- C2 Hf1 N4 Ti5 [Pmm2], Zr substituting for Ti (site 5 of 5), 1/20 substitution: PBEsol density of states within about 0.4 eV of the Fermi energy 0.340 states/eV per atom
- Mo2 Nb1 S8 Ta1 [Pmm2]: rVV10 density of states within about 0.4 eV of the Fermi energy 0.370 states/eV per atom
- Ag2 S1 Te2 [C2/m]: SG4 density of states within about 0.4 eV of the Fermi energy 0.388 states/eV per atom
- LaCu2O4 [I41/a], neutral Cu vacancy, 28-atom cell: BEEF-vdW density of states within about 0.4 eV of the Fermi energy 0.276 states/eV per atom, spin polarisation near the Fermi level 12.76 %, net μ_spin per cell 0.965 μ_B, largest on-site spin moment 0.322 μ_B
- C8 Ta5 Ti3 [C222]: HISS density of states within about 0.4 eV of the Fermi energy 0.228 states/eV per atom
- Co4 Fe3 Mn1 Ni8 [Pmm2], Cu substituting for Ni (site 1 of 8), x_Cu = 12.5%: BLYP density of states within about 0.4 eV of the Fermi energy 0.876 states/eV per atom, spin polarisation near the Fermi level -31.91 %, net μ_spin per cell 21.77 μ_B, largest on-site spin moment 3.084 μ_B
- Mo3 S7 Se1 Ta1 [P3m1], Cl substituting for Se, 1/4 substitution: r2SCAN+D3(BJ)+SOC density of states within about 0.4 eV of the Fermi energy 0.288 states/eV per atom
- Sc4 Si1 Zn3 [R-3m]: LDA density of states within about 0.4 eV of the Fermi energy 0.694 states/eV per atom
- Al2 Nb2 Ti3 [R-3m], neutral Al on the Ti site (next to 4 Al, 6 Nb and 4 Ti), simulation box of 28 atoms: PBEsol density of states within about 0.4 eV of the Fermi energy 0.978 states/eV per atom
- In1 Ni3 Sc4 [C2/m]: r2SCAN density of states within about 0.4 eV of the Fermi energy 0.653 states/eV per atom
- Mg3 Ni8 Y1 [R3m]: vdW-DF density of states within about 0.4 eV of the Fermi energy 0.909 states/eV per atom
- Ga3 Nb4 Ta1 [C2/c]: PBEsol density of states within about 0.4 eV of the Fermi energy 0.668 states/eV per atom
- Cu1 Pt2 Si2 Sr1 [P-3m1], As substituting for Si, 1/8 substitution: r2SCAN density of states within about 0.4 eV of the Fermi energy 0.334 states/eV per atom
- Cr3 Fe1 Mo2 [R-3m], Pb substituting for Mo, 1/8 substitution: LDA density of states within about 0.4 eV of the Fermi energy 1.313 states/eV per atom, spin polarisation near the Fermi level -0.59 %
- Al2 Au2 Sr1 [P4/nmm], neutral vacancy on the Sr sublattice, simulation box of 40 atoms: r2SCAN+SOC density of states within about 0.4 eV of the Fermi energy 0.460 states/eV per atom
- Pt2Sn3 [P63/mmc]: LDA (VWN) density of states within about 0.4 eV of the Fermi energy 0.344 states/eV per atom